At the r2SCAN ΔSCF level, a sulfur–bismuth defect pair (S(Ge)–Bi(Ge)) in Ge (at the measured lattice, charge +1, atom: Ge with 1 S at 2.40 Å and 3 Ge at 2.44 to 2.47 Å, 2.4 Å from the defect) (remark: such values missed their lab check; one k-point can split like atoms by about 0.3 eV) shows a binding-energy shift of the Ge 2p photoemission peak from its position in the defect-free material of 0.71 eV, an initial-state term of ΔEB(Ge 2p) (defective minus perfect crystal) of 0.72 eV and a core-hole screening component of the germanium 2p XPS chemical shift vs. the defect-free crystal of -0.01 eV.